rev-vdW-DF2 run on atomic O adsorbed on Ir(211) precovered with 9.1 CO per nm², 1.09 nm² cell finished: net atoms-in-molecules (AIM) charge of the adsorbate = -0.71 e, work function shift upon adsorption = 0.00 eV, top harmonic vibrational frequency of the adsorbed species = 592 cm⁻¹
rev-vdW-DF2 run on atomic F adsorbed on Ru/Si-terminated CsCl-type RuSi(110) precovered with 15.4 F per nm², simulation cell of 0.97 nm² in the surface plane (remark: the surface itself rearranges; the layer rearranges into a lower form than its reference; an adsorbed state may be short-lived; the layer has a lower arrangement that the search missed; the search may have missed a lower arrangement of the layer; may include a further rebuilding of the surface; the layer is metastable) finished: net atoms-in-molecules (AIM) charge of the adsorbate = -0.84 e, work function shift upon adsorption = 0.03 eV, top harmonic vibrational frequency of the adsorbed species = 551 cm⁻¹
rev-vdW-DF2 run on Al(CH3CH(CH2)CH3)F* on Al/Ru-terminated RuAl(110) finished: net atoms-in-molecules (AIM) charge of the adsorbate = 0.64 e, adsorption-induced work function change at a coverage of one adsorbate per 1.01 nm² = -0.12 eV, top harmonic vibrational frequency of the adsorbed species = 3020 cm⁻¹
rev-vdW-DF2 run on Hf(HCl)(NH2)Cl adsorbed on Hf/N-terminated HfN(100) (remark: some starts fell apart, so it may be short-lived) finished: net atoms-in-molecules (AIM) charge of the adsorbate = -0.28 e, adsorption-induced work function change at a coverage of one adsorbate per 1.03 nm² = -0.21 eV, top harmonic vibrational frequency of the adsorbed species = 3387 cm⁻¹
rev-vdW-DF2 run on Mo(CO)6 adsorbate on a tetragonal MoSi2(112) slab with Si termination and a pre-existing H adlayer of 4.8 atoms nm⁻², simulation cell of 1.65 nm² in the surface plane finished: net atoms-in-molecules (AIM) charge of the adsorbate = -0.06 e, work function shift upon adsorption = -0.08 eV, top harmonic vibrational frequency of the adsorbed species = 2096 cm⁻¹
r2SCAN+rVV10 run on InMe3 adsorbed on a free monolayer of MoSe2, adsorbed as the whole molecule, 0.66 per square nanometre finished: net QTAIM charge of the adsorbate = -0.04 e, change in vacuum level on adsorption = 0.14 eV
r2SCAN+rVV10 run on Cl2 on clean In0.5Ga0.5As(110), adsorbed as the whole molecule, 0.69 per square nanometre (remark: the alloy is an ordered stand-in; at best metastable, as a reacted form is lower in r2SCAN+rVV10) finished: net QTAIM charge of the adsorbate = -0.56 e, change in vacuum level on adsorption = 0.53 eV
rev-vdW-DF2 run on SiH(CH3)3 adsorbed on Ru(0001) precovered with 9.8 O per nm², 1.02 nm² cell finished: net atoms-in-molecules (AIM) charge of the adsorbate = 0.27 e, work function shift upon adsorption = -1.17 eV, top harmonic vibrational frequency of the adsorbed species = 3037 cm⁻¹
rev-vdW-DF2 run on RhF2/RhAl(110) adsorption system (Al/Rh-terminated, 5.9 Al(CH3)/nm² preadsorbed), simulation cell of 1.01 nm² in the surface plane (remark: the layer rearranges into a higher form than its reference, and a lower one may exist) finished: net atoms-in-molecules (AIM) charge of the adsorbate = -1.48 e, work function shift upon adsorption = 0.23 eV, top harmonic vibrational frequency of the adsorbed species = 419 cm⁻¹
rev-vdW-DF2 run on Al(CH3)2Cl adsorbed on Al-terminated γ-TiAl(110) precovered with 8.8 CH3 per nm², 1.37 nm² cell (remark: the surface itself rearranges; the layer rearranges into a lower form than its reference; an adsorbed state may be short-lived; the layer has a lower arrangement that the search missed; the search may have missed a lower arrangement of the layer; may include a further rebuilding of the surface; the layer is metastable) finished: net atoms-in-molecules (AIM) charge of the adsorbate = -0.59 e, work function shift upon adsorption = 0.15 eV, top harmonic vibrational frequency of the adsorbed species = 3069 cm⁻¹